[r²SCAN] Ag₂SrF₄ (space group C2/m): average volume of silver atoms by Bader partitioning = 21.6 Å³, average volume of strontium atoms by Bader partitioning = 17.6 Å³, average volume of fluorine atoms by Bader partitioning = 16.4 Å³
[r²SCAN] Pd₄Ca₂GeAs₃ (space group P-4m2): average volume of calcium atoms by Bader partitioning = 14.0 Å³, average volume of palladium atoms by Bader partitioning = 20.1 Å³, average volume of germanium atoms by Bader partitioning = 18.3 Å³, average volume of arsenic atoms by Bader partitioning = 20.9 Å³
[r²SCAN+rVV10] ZrTeS₂ (space group P2₁/m): average volume of zirconium atoms by Bader partitioning = 12.8 Å³, average volume of tellurium atoms by Bader partitioning = 33.1 Å³, average volume of sulfur atoms by Bader partitioning = 23.7 Å³
[r²SCAN] RuFeZrHf (space group F-43m): average volume of hafnium atoms by Bader partitioning = 13.8 Å³, average volume of zirconium atoms by Bader partitioning = 13.3 Å³, average volume of iron atoms by Bader partitioning = 16.6 Å³, average volume of ruthenium atoms by Bader partitioning = 22.4 Å³
[r²SCAN] U₂CaO₇ (space group R-3m): average volume of calcium atoms by Bader partitioning = 11.3 Å³, average volume of uranium atoms by Bader partitioning = 13.6 Å³, average volume of oxygen atoms by Bader partitioning = 12.7 Å³
[r²SCAN] RhBa₃NaO₆ (space group R-3c): average volume of sodium atoms by Bader partitioning = 8.4 Å³, average volume of barium atoms by Bader partitioning = 23.4 Å³, average volume of rhodium atoms by Bader partitioning = 10.2 Å³, average volume of oxygen atoms by Bader partitioning = 14.4 Å³
[r²SCAN+U] AlFeO₃ (space group Pnma): average volume of iron atoms by Bader partitioning = 7.7 Å³, average volume of aluminum atoms by Bader partitioning = 3.1 Å³, average volume of oxygen atoms by Bader partitioning = 11.2 Å³
[r²SCAN] Mg3PdIn3Ge2 (space group P-62m): average volume of magnesium atoms by Bader partitioning = 7.2 Å³, average volume of palladium atoms by Bader partitioning = 26.5 Å³, average volume of indium atoms by Bader partitioning = 23.5 Å³, average volume of germanium atoms by Bader partitioning = 33.1 Å³
[r²SCAN] Zr₅Mg (space group P-62m): average volume of magnesium atoms by Bader partitioning = 7.0 Å³, average volume of zirconium atoms by Bader partitioning = 26.3 Å³
[r²SCAN] LaPtAl11 (space group C2/m): average volume of lanthanum atoms by Bader partitioning = 22.3 Å³, average volume of platinum atoms by Bader partitioning = 34.0 Å³, average volume of aluminum atoms by Bader partitioning = 15.4 Å³
[r²SCAN+U] alpha-BaV₂P₄O₁₄: average volume of barium atoms by Bader partitioning = 24.3 Å³, average volume of vanadium atoms by Bader partitioning = 8.1 Å³, average volume of phosphorus atoms by Bader partitioning = 2.8 Å³, average volume of oxygen atoms by Bader partitioning = 15.2 Å³
[r²SCAN+rVV10] C₄H₄CuO₆ (space group P2₁2₁2): average volume of copper atoms by Bader partitioning = 9.3 Å³, average volume of hydrogen atoms by Bader partitioning = 3.4 Å³, average volume of carbon atoms by Bader partitioning = 5.3 Å³, average volume of oxygen atoms by Bader partitioning = 14.1 Å³
[r²SCAN] Mg2Pd8Bi (space group Immm): average volume of magnesium atoms by Bader partitioning = 5.5 Å³, average volume of palladium atoms by Bader partitioning = 19.3 Å³, average volume of bismuth atoms by Bader partitioning = 18.2 Å³
[r²SCAN+rVV10] La2ZnSb4 (space group P-4m2): average volume of lanthanum atoms by Bader partitioning = 23.1 Å³, average volume of zinc atoms by Bader partitioning = 16.8 Å³, average volume of antimony atoms by Bader partitioning = 34.0 Å³
[r²SCAN+rVV10] ZrMgK₂Se₄ (space group P2/m): average volume of potassium atoms by Bader partitioning = 20.8 Å³, average volume of magnesium atoms by Bader partitioning = 6.2 Å³, average volume of zirconium atoms by Bader partitioning = 13.7 Å³, average volume of selenium atoms by Bader partitioning = 36.3 Å³
[r²SCAN+rVV10] SnTl₂LiBr₅ (space group Cmc2₁): average volume of lithium atoms by Bader partitioning = 3.8 Å³, average volume of thallium atoms by Bader partitioning = 30.7 Å³, average volume of tin atoms by Bader partitioning = 25.0 Å³, average volume of bromine atoms by Bader partitioning = 37.4 Å³